DFT results

Compound; Space group; Case; Functional; Surface energy [J/m²]
Ge1 Mn1 O4; Pmn2_1, orthorhombic; (001) face; r2SCAN+U; 1.34